When AlGa4InNSb5 in No. 8 is calculated with r2SCAN, the mean bond length between the Sb site and its 4 nearest neighbours is 2.670 Å.